First-principles data

Compound, Symmetry, Case, Functional, Remark, Result
"monoclinic ZrO₂(-111), initially bare, with O replaced by 2 F at 3.0 per nm²", -, "recoil ejection of Zr from the surface, kick along the outward normal to the Zr atom, which has 4 Zr-O and 3 Zr-F bonds to the surface and lies 1.76 Å below the highest atom, 1.33 nm² cell at 0 K, one trajectory after a recoil of 20.15 eV, the departing fragment being the kicked atoms with any ligands that hung on them, less any that have broken away", r2SCAN molecular dynamics, -, height gained by the departing fragment at t = 8.31 fs 0.53 angstrom; height gained by the departing fragment at t = 17.41 fs 1.07 angstrom; height gained by the departing fragment at t = 25.9 fs 1.51 angstrom; height gained by the departing fragment at t = 37.77 fs 2.04 angstrom; height gained by the departing fragment at t = 54.16 fs 2.56 angstrom; height gained by the departing fragment at t = 77.91 fs 3.03 angstrom
HfO₂, "Pca2₁, #29", "carbon-on-oxygen substitution neighboring a magnesium-on-hafnium substitution (CO–MgHf), charge +4, at a 4-fold site of O, C1 symmetry, local vibrational mode: the 2nd highest of 4", HSE06 at r2SCAN's lattice, "its lab check passed, but had no case like this", harm. freq. 1431 1/cm
m-HfO₂(010) between Mo(110) electrodes, -, Mo atom (bonded to 1 H at 1.78 Å and 10 Mo at 2.69 to 3.15 Å; bonded to the added H; in the electrode's outer plane) at H on O's site (1.8 Å into the monoclinic HfO2(010) from the electrode's outer plane) in a stack, PBEsol ΔSCF on r2SCAN geometries, atoms' shifts narrowly missed their lab check; one small model of the interface; atoms move off their sites, Mo 3d core-level shift relative to the same atom in the defect-free structure 0.12 eV; initial-state component of the Mo 3d CLS vs. the same atom in the defect-free cell 0.10 eV; final-state component of the Mo 3d CLS vs. the same atom in the defect-free cell 0.02 eV
amorphous In-Ga-O with In:Ga = 1:5, -, "Ga atom (bonded to 5 O at 1.90 to 2.06 Å), undefected host, quenched structure no. 7", DFT-r2SCAN, such values missed their lab check; a learned potential made the glass, ⁷¹Ga quadrupolar coupling constant C_Q 12.9 MHz; EFG asymmetry parameter η 0.51